Calculated properties

Cu7 Ge2 V1 (space group I4/mmm) (cell parameters taken from VPt$_7$Ge$_2$) was studied in DFT-PBEsol, where its average nearest-neighbor distance equals 2.587 Å and its d$_{avg}$ (Cu site to first-shell neighbours) equals 2.681 Å.